DFT results

* Ca₂MgRuO₆ (P2₁/c): r2SCAN Ca 3d partial density of states at the Fermi level per eV per Ca atom 0.054, Ru 4d partial density of states at the Fermi level per eV per Ru atom 1.51, O 2p partial density of states at the Fermi level per eV per O atom 0.39
* C14 YOs2 (P63/mmc): r2SCAN Y 4d partial density of states at the Fermi level per eV per Y atom 0.41, Os 5d partial density of states at the Fermi level per eV per Os atom 1.19
* PdCu₃Zn₆ (P2₁/m): r2SCAN Pd 4d partial density of states at the Fermi level per eV per Pd atom 0.18, Cu 3d partial density of states at the Fermi level per eV per Cu atom 0.064, Zn 3d partial density of states at the Fermi level per eV per Zn atom 0.006
* CePd₃In₂ (Pnma): r2SCAN Ce 5d partial density of states at the Fermi level per eV per Ce atom 0.54, Ce 4f partial density of states at the Fermi level per eV per Ce atom 0.63, Pd 4d partial density of states at the Fermi level per eV per Pd atom 0.16, In 5s partial density of states at the Fermi level per eV per In atom 0.061, In 5p partial density of states at the Fermi level per eV per In atom 0.32
* Hf₃Ir₂CuAl₃ (P6̄2m): r2SCAN Hf 5d partial density of states at the Fermi level per eV per Hf atom 0.23, Ir 5d partial density of states at the Fermi level per eV per Ir atom 0.32, Cu 3d partial density of states at the Fermi level per eV per Cu atom 0.039, Al 3p partial density of states at the Fermi level per eV per Al atom 0.098
* Na₃Cl (P4/mmm): r2SCAN+rVV10 Cl 3p partial density of states at the Fermi level per eV per Cl atom 0.043
* CaAg₂In₃ (Immm): r2SCAN Ca 3d partial density of states at the Fermi level per eV per Ca atom 0.41, Ag 4d partial density of states at the Fermi level per eV per Ag atom 0.049, In 5s partial density of states at the Fermi level per eV per In atom 0.065, In 5p partial density of states at the Fermi level per eV per In atom 0.45
* Pt₅SiSb (P4/mmm): r2SCAN Pt 5d partial density of states at the Fermi level per eV per Pt atom 0.36, Si 3p partial density of states at the Fermi level per eV per Si atom 0.072, Sb 5s partial density of states at the Fermi level per eV per Sb atom 0.079, Sb 5p partial density of states at the Fermi level per eV per Sb atom 0.54